First-principles data

crystal; space group; system; method; remark; result
ordered GaAs0.2Sb0.8; #82; (100) facet, 19.0 Å film; DFT-PBEsol; -; electron affinity 4.12 eV
V2NbMo3S12; -; isolated sheet; DFT-PBE; -; "mean distance to the nearest neighbour 2.383 Å; height between the outermost atoms 3.122 Å; lattice constant a 6.448 Å; lattice constant b 8.524 Å; mean distance from V to its 6 nearest neighbours 2.366 Å; mean distance from Nb to its 6 nearest neighbours 2.457 Å"
Sb2Se2Te; R-3m; sheet, 1 layer; PET-OMat-S+D3(BJ) (machine-learned potential); -; cleavage energy 0.38 J/m²
diiron silicide; #139; (001) facet, 4.4 Å film; WC; -; work function 4.62 eV
ordered MgS0.5Se0.5; #160; neutral O_{i} defect, 32-atom cell, from the pure elements; SevenNet-0 (machine-learned potential); -; formation energy -0.53 eV
ordered Ta0.5Nb0.5P2; #8; neutral Ta_{Nb} defect, 36-atom cell, from the pure elements; TPSS; doubtful: it includes the strain energy of another functional's geometry; formation energy 0.00 eV
AlGa2N3; #156; (11-20) facet, 6.4 Å film; SevenNet-l3i5 (machine-learned potential); -; surface energy 1.84 J/m²
CdScMgSr; #99; -; SevenNet-l3i5 (machine-learned potential); -; volume 28.4 Å³ per atom